DFT results

We ran PBE+rVV10L on Sc2PBrCl2 [P4/mmm] (remark: doubtful: it includes the strain energy of another functional's geometry) and found that its excess enthalpy over a mechanical mixture of P4/mmm Sc2PBr3 and P4/mmm Sc2PCl3 is 23.54 meV per atom.